Calculated properties

Formula & Space group & System & Theory & Remark & Surface energy [J/m2] \\
\hline
trigonal Mg$_{2}$SrP$_{2}$O$_{8}$ & P$\bar{3}$, No. 147 & (10$\bar{1}$1) facet, 7.8 Å film & HSE12s & doubtful: it includes the strain energy of another functional's geometry & 0.48 \\
tetragonal Al$_{2}$GeSe & I$\bar{4}$2d, No. 122 & (110) facet, 6.1 Å film & r²SCAN & - & 0.79 \\